CuMnBa4Si6 (space group Fmm2, orthorhombic); DFT (r2SCAN) (remark: not the ground state); average bond length from Mn to its 3 closest atoms: 2.494 Å